Calculated properties

| Compound | Symmetry | Method | Result |
|---|---|---|---|
| Mg5O4(OH)2 | P-3m1, #164 | the RPA on the volume (on r2SCAN's orbitals) | V_RPA 8.84 Å³/atom |
| orthorhombic BiSbSe3 | - | r2SCAN+rVV10 | calculated density 6.73 g/cm3; ΔE vs. competing phases 5 meV/atom; energy of cohesion 3.05 eV atom⁻¹ |
| Bi2InSe4I | C2/m, #12 | r2SCAN+rVV10 | calculated density 7.02 g/cm3; ΔE vs. competing phases 3 meV/atom; energy of cohesion 3.03 eV atom⁻¹ |
| LaSiAs3 | Pna21, #33 | r²SCAN | magnetization M 0.00 μ_B/atom |